{"compound": "ordered CsI₀.₅Br₀.₅", "space_group": "#123", "method": "PET-OMat-S (machine-learned potential)", "G_Hill [GPa]": 4.26, "Young's modulus (Voigt–Reuss–Hill average) [GPa]": 10.99, "energy of mixing ΔE_mix (reference states: CsI and CsBr, both in space group Fm3̄m) [meV/atom]": 13.31, "νH": 0.291, "polycrystalline longitudinal elastic wave velocity vl [km/s]": 2.031, "polycrystalline shear wave velocity [km/s]": 1.102}
{"compound": "In₃AlGa₂P₃As₃", "space_group": "#157", "system": "neutral In-on-P antisite, calculated in a cell of 36 atoms", "method": "PBE", "average outward relaxation of the first-neighbor shell around the defect [Å]": 0.172, "largest host-atom relaxation distance [Å]": 0.254}
{"compound": "AlNbAs₂Br₂", "space_group": "#6", "system": "isolated sheet, number of layers: 1", "method": "WC", "remark": "doubtful: it includes the strain energy of another functional's geometry", "formation energy from the elements [eV per atom]": -0.43}
{"compound": "ordered Mg₀.₅Zn₀.₅O", "space_group": "#26", "method": "PBE", "ρ_calc [g/cm3]": 4.116, "⟨dNN⟩ [Å]": 1.988, "cell parameter a [Å]": 3.305, "length of lattice vector b [Å]": 5.677, "c-axis length [Å]": 5.233, "mean interatomic distance between magnesium and its 4 nearest neighbouring atoms [Å]": 1.987}